First-principles data

Q: What does r2SCAN+rVV10 give for calcium actinium silver telluride (CaAcAgTe3) (space group P2_1/m)?
A: The occupied Te 5s band centre relative to the VBM is -10.47 eV, the 5p-projected electron count per Te site in the occupied bands is 4.8 and the occupied Te 5p band centre relative to the VBM is -1.95 eV.

Q: What does r2SCAN give for MnGa2SeS3 (space group P1)?
A: The occupied Se 4p band centre relative to the VBM is -2.21 eV, the 3p-projected electron count per S site in the occupied bands is 4.7 and the occupied S 3p band centre relative to the VBM is -2.65 eV.

Task: estimate the r2SCAN+rVV10 result for barium yttrium copper selenide (BaYCuSe3) (space group Cmcm).
Answer: occupied Se 4p band centre relative to the VBM -2.73 eV

Task: estimate the r2SCAN+rVV10 result for TlTcCl4 (space group P-1).
Answer: occupied Cl 3p band centre relative to the VBM -2.60 eV

Q: What does r2SCAN+rVV10 give for Ge3Se2I2 (space group C2/m)?
A: The occupied I 5p band centre relative to the VBM is -2.90 eV.

Task: estimate the r2SCAN result for CaBiCuS3 (space group P21/m).
Answer: occupied S 3p band centre relative to the VBM -3.39 eV

Task: estimate the r2SCAN+rVV10 result for Cs3SbTe4 (space group I-43m).
Answer: occupied Te 5s band centre relative to the VBM -9.66 eV, 5p-projected electron count per Te site in the occupied bands 4.7 and occupied Te 5p band centre relative to the VBM -0.91 eV

Q: What does r2SCAN give for sodium bismuth chromium selenide (Na2BiCrSe4) (space group P2/m)?
A: The occupied Se 4p band centre relative to the VBM is -2.39 eV.

Task: estimate the r2SCAN+rVV10 result for LiGeTe2 (space group P-1).
Answer: occupied Te 5p band centre relative to the VBM -2.14 eV

Task: estimate the r2SCAN+rVV10 result for Rb2MgSnTe4 (space group I-42m).
Answer: occupied Te 5s band centre relative to the VBM -10.05 eV, 5p-projected electron count per Te site in the occupied bands 4.8 and occupied Te 5p band centre relative to the VBM -1.35 eV

Q: What does r2SCAN+rVV10 give for sodium neptunium telluride (Na2NpTe3) (space group C2/m)?
A: The occupied Te 5p band centre relative to the VBM is -1.29 eV.

Task: estimate the r2SCAN result for indium chromium selenide (InCr5Se8) (space group C2/m).
Answer: occupied Se 4p band centre relative to the VBM -3.09 eV